Simulation summary

Formula	Symmetry	Functional	Remark	Highest zone-center phonon [cm-1]
V4WC4O	R-3m	PET-MAD-S 1.6 (machine-learned potential)	without LO-TO splitting	700
MnCrHf$_{2}$	Fm-3m	PBEsol	without LO-TO splitting	194
AlK$_{3}$P$_{2}$	C2/c	PBEsol	without LO-TO splitting	616
PdZrSi	P-62m	PBEsol	without LO-TO splitting	364
ZnSnS3	R-3	PBEsol	without LO-TO splitting	352
Ni$_{3}$PdFeCu$_{3}$	P4mm	SevenNet-l3i5 (machine-learned potential)	without LO-TO splitting	312
InAuSTe	R3m	HSE06	without LO-TO splitting	199
Y3Cr5O12	Ia-3d	SevenNet-0 (machine-learned potential)	without LO-TO splitting	670
ordered Ta$_{0.5}$Nb$_{0.5}$C	P-3m1	PET-MAD-S 1.6 (machine-learned potential)	without LO-TO splitting	708
PbZnMg	P6$_{3}$/mmc	HSEsol	without LO-TO splitting	241
Ni$_{3}$Co$_{3}$V$_{2}$	Pmmm	PET-OMat-S (machine-learned potential)	without LO-TO splitting	274
Mo$_{2}$Ta	P6$_{3}$/mmc	MACE-MPA-0 (machine-learned potential)	without LO-TO splitting	223
ScSeCl	Pmmn	optPBE-vdW	without LO-TO splitting	309
La4S2SbSi	Imma	SevenNet-0 (machine-learned potential)	without LO-TO splitting	242
TiPdS2	P-6m2	MACE-MPA-0 (machine-learned potential)	without LO-TO splitting	366
Sr2Co3Ag4	Fmmm	MACE-MPA-0 (machine-learned potential)	not the ground state; without LO-TO splitting	151